[r2SCAN+rVV10//rev-vdW-DF2] H loss from adsorbed cyclopentadienyl to give cyclo[CCHCHCHCH]* and H* on Mo(110) (remark: not checked against measurements): reaction energy with each species adsorbed separately = -0.41 eV
[rev-vdW-DF2] BCl* dissociation to B* and Cl* on the Ru(0001) surface (remark: not checked against measurements): reaction energy with each species adsorbed separately = -0.36 eV
[HSE06-D3(BJ)//r2SCAN+rVV10] a-SiO₂ (4.1 OH/nm²), reaction Ru(tmm)(CO)3 → Ru(tmm)(CO)2* + CO (Ru(tmm)(CO)3 = tricarbonyl(trimethylenemethane)ruthenium) at a full inhibitor layer of benzotriazole (bound by benzotriazole + OH* → C6H4N3* + H2O; 2.1 per nm²), less one molecule per cell,, supercell area of 1.45 nm² (remark: not checked against measurements; one patch of a glass that a learned potential made; the reference layer relaxed to a lower form; the slab has a lower form): reaction energy with the products still adsorbed, referenced to the separated reactants = 0.79 eV, overall reaction energy, separated reactants to separated products = 1.08 eV